Q: What does B3LYP-D4/C-PCM give for the second transition state in the aqueous oxidation of the Si-H bond of Si(SiH3)2(OH)-H (a cluster model of silicon) by H2SO5 (3 further explicit waters, etchant at 1 mol/L, its parts already together, multistep oxidation; at this point: H-O forms, Si-H breaks, O-O breaks and 2 H transfers)?
A: The d(Si–H) for the bond to the leaving group is 1.582 angstrom and the magnitude of the unstable-mode frequency is 526 1/cm.

Q: What does B3LYP-D4/C-PCM give for the first transition state in the aqueous cleavage of the Si-H bond of Si(OSiH3)(SiH3)2-H (a cluster model of silicon's native oxide) by HF2⁻ with NH4⁺ (3 further explicit waters, etchant at 1 mol/L, its parts already together, associative path; at this point: Si-F forms and 2 H transfers)?
A: The d(Si–H) for the bond to the leaving group is 1.474 angstrom, the magnitude of the unstable-mode frequency is 452 1/cm, the length of the forming Si–F bond is 2.571 angstrom and the bond angle between the attacking and departing groups is 73 degrees.

Q: What does B3LYP-D4/C-PCM give for the first intermediate in the aqueous cleavage of the Si-H bond of Si(SiH3)2(OH)-H (a cluster model of silicon) by OH⁻ (3 further explicit waters, etchant at 1 mol/L, associative path; at this point: adduct)?
A: The d(Si–H) for the bond to the leaving group is 1.488 angstrom.

Task: estimate the B3LYP-D4/C-PCM result for the third intermediate in the aqueous oxidation of the Si-H bond of SiH2(NH2)-H (a cluster model of hydrogen-rich nitride or polysilazane) by HO2⁻ (3 further explicit waters, etchant at 1 mol/L, multistep oxidation; at this point: adduct).
Answer: d(Si–H) for the bond to the leaving group 1.522 angstrom

Q: What does ωB97X-D3(BJ) give for the reactant complex of the gas-phase oxidative addition NbHCp2 + SiH2Cl2 → NbH2(SiHCl2)Cp2 (triplet)?
A: The r_Si–H (bond cleaved in the reaction) is 1.47 angstrom, the Si-H Mayer bond order (bond broken by the reaction) is 0.91, the Nb-Si bond distance (bond that forms during the reaction) is 3.80 angstrom, the Mayer bond order for the niobium–silicon bond established in the course of the reaction is 0.09, the Nb-H bond distance (bond that forms during the reaction) is 3.08 angstrom and the Mayer bond order for the niobium–hydrogen bond established in the course of the reaction is 0.03.

Q: What does B3LYP-D4/C-PCM give for the first transition state in the aqueous oxidation of the Si-H bond of Si(CH3)3-H (a cluster model of hydrogen-rich SiC or SiCO) by HO2⁻ (3 further explicit waters, etchant at 1 mol/L, multistep oxidation; at this point: Si-O forms and H transfer)?
A: The d(Si–H) for the bond to the leaving group is 1.565 angstrom, the magnitude of the unstable-mode frequency is 169 1/cm, the length of the forming Si–O bond is 2.363 angstrom and the bond angle between the attacking and departing groups is 173 degrees.

Task: estimate the ωB97X-D3(BJ) result for gas-phase abstraction from SiHCl3 by atomic fluorine to form SiCl3 and HF.
Answer: bond length r(Si–H) (reactant 1, reacting bond) 1.47 angstrom, Mayer's bond order for the reacting silicon-hydrogen bond in the first-listed reactant 0.94 and q_Hirshfeld(Si) in the first reactant 0.35 e

Q: What does B3LYP-D4/C-PCM give for the intermediate in the aqueous cleavage of the Si-H bond of SiH(SiH3)F-H (a cluster model of silicon) by HF2⁻ (3 further explicit waters, etchant at 1 mol/L, associative path; at this point: adduct)?
A: The d(Si–H) for the bond to the leaving group is 1.485 angstrom.

Task: estimate the B3LYP-D4/C-PCM result for the second transition state in the aqueous oxidation of the Si-H bond of Si(SiH3)(OH)2-H (a cluster model of silicon) by H2SO5 (3 further explicit waters, etchant at 1 mol/L, its parts already together, multistep oxidation; at this point: H-O forms, Si-H breaks, O-O breaks and 2 H transfers).
Answer: d(Si–H) for the bond to the leaving group 1.570 angstrom and magnitude of the unstable-mode frequency 584 1/cm

Q: What does ωB97X-D3(BJ) give for the gas-phase ligand exchange SiH(N(CH3)2)3 + GeH4 → SiH2(N(CH3)2)2 + GeH3N(CH3)2?
A: The newly formed Si–H bond distance in product 1 is 1.49 angstrom, the MBO of the newly formed Si–H bond in product 1 is 0.94, the Hirshfeld charge of Si in the first product is 0.38 e, the r(Ge–N) for the bond formed in the second product is 1.84 angstrom, the Ge-N Mayer BO (bond formed, product 2) is 1.00 and the Hirshfeld partial charge q(Ge) in the second product is 0.33 e.

Task: estimate the ωB97X-D3(BJ) result for the gas-phase ligand-exchange reaction SiH3OCH3 + BH3 → SiH4 + BH2OCH3.
Answer: newly formed Si–H bond distance in product 1 1.48 angstrom, MBO of the newly formed Si–H bond in product 1 0.96, Hirshfeld charge of Si in the first product 0.29 e, r(B–O) for the bond formed in the second product 1.34 angstrom, B-O Mayer BO (bond formed, product 2) 1.38 and Hirshfeld partial charge q(B) in the second product 0.19 e

Task: estimate the B3LYP-D4/C-PCM result for the second transition state in the aqueous cleavage of the Si-H bond of SiH2(NH2)-H (a cluster model of hydrogen-rich nitride or polysilazane) by HF (3 further explicit waters, etchant at 1 mol/L, associative path; at this point: Si-O forms).
Answer: d(Si–H) for the bond to the leaving group 1.512 angstrom, magnitude of the unstable-mode frequency 43 1/cm, length of the forming Si–O bond 2.951 angstrom and bond angle between the attacking and departing groups 85 degrees